According to MS2, a neutral Se vacancy (site 4 of 4) in Cd4ZnSe4Te in Cm (30-atom cell, from the pure elements) (remark: doubtful: it includes the strain energy of another functional's geometry) has a defect formation energy of 3.16 eV.